aqueous [Fe(C5H11NO2S)(OH)(H2O)4]²⁺, octahedral, sextet, ligand bound by 1 carboxyl O, protonated at amine N; ligand, in any protonation state: L-methioninate by B3LYP-D4/C-PCM with 12 explicit outer waters → average Fe–O(carboxyl) bond length 2.023 Å, mean Fe–OH bond distance 1.899 Å, average Fe–Ow bond distance 2.092 Å, number of H-bonds donated by the solute to the outer waters 10, number of H-bonds accepted from outer-shell waters 3